Simulation summary

Calculations on monoclinic Pt₂Bi₃Sb (P2₁) with HSE06 with spin-orbit coupling yield a HSE06 band gap reduction due to spin-orbit coupling of 0.00 eV and a non-SOC HSE06 bandgap of 0.00 eV.
Calculations on monoclinic Ra₃SrN₂F₂ (Cm) with r2SCAN yield a calculated dE_g/d ln V of -4.13 eV, a pressure coefficient of the energy gap (dE_g/dp) of 88.6 meV per GPa and a calculated change in the minimum direct gap per unit volumetric strain of -3.99 eV.
With r2SCAN+U, we obtain for monoclinic Pr₂NiCoO₆ (P2₁/c) a heat of formation of -2.46 eV per atom.
With rev-vdW-DF2, we obtain for tetragonal Ta₂Te (P4/nmm) a volume of 21.6 Å³/atom.
Calculations on Tb2NiMnO6 (P21/c) with r2SCAN+U (remark: 4f moments left out) yield a maximum local magnetic moment of 2.71 μ_B, a μ_0M_s of 0.53 T and a magnetic energy difference ΔE = E_other − EFM (lowest-energy other order) of 15 meV per magnetic atom.
With diffusion Monte Carlo on cohesion (with LDA's fixed nodes, against r2SCAN+rVV10), we obtain for monoclinic MgBe₂Se₃ (Cc) a ΔE_coh (DMC − DFT) of -0.21 eV per atom.
With r2SCAN, we obtain for FeCoAs4 (P2/m) a G of 109 GPa and a Young modulus of 258 GPa.
Calculations on the (13-3) surface of Cu6I5Br (Cm) with r2SCAN+rVV10 yield a surface energy of 0.25 J/m^2.